formula; system; functional; e33^clamped-ion [C/m2]; piezoelectric tensor component e33, internal-displacement contribution [C/m2]; clamped-ion C33 [GPa]
wurtzite ZnO with Na on 4.17% of the cation sites and Ga on 4.17% of the cation sites; stress-free, one quasi-random Zn44Na2Ga2O48 cell, single domain; r²SCAN+rVV10; -0.64; 1.95; 306